Crystal; Symmetry; Theory; Remark; Excess enthalpy over a mechanical mixture of I-42d SnS2 and I-42d SiS2 [meV atom⁻¹]
ordered Sn0.5Si0.5S2; I-4; DFT (PBEsol); doubtful: it includes the strain energy of another functional's geometry; -18.39
ordered Sn0.75Si0.25S2; C2; DFT (PBE); -; -5.841